DFT results

1. Ba$_{4}$Co$_{2}$Ag$_{2}$CN [I4/mmm]: LDA (remark: doubtful: it includes the strain energy of another functional's geometry) energy of mixing from Ba2CoAgN and Ba2CoAgC in the P4/mmm structure -11.97 meV/atom